Within ωB97M-V/C-PCM//B3LYP-D4 with no outer waters and a literature proton hydration energy, the acid ionization [Ag(OH)(H2O)](aq) ⇌ H⁺(aq) + [Ag(OH)2]⁻(aq) (remark: the same calculation in ωB97M-V/SMD missed its lab check) is found to have a pKa at 25 °C of 12.5. Within r2SCAN-D4/SMD//B3LYP-D4 with 12 explicit outer waters, the aqueous equilibrium [Zr(OH)4(H2O)2] ⇌ [Zr(OH)5(H2O)]⁻ + H⁺ (remark: the same calculation in ωB97M-V/SMD missed its lab check; the method's mean absolute error on like measurements is 2.6 log units) is found to have a pKa at 25 °C of 6.1.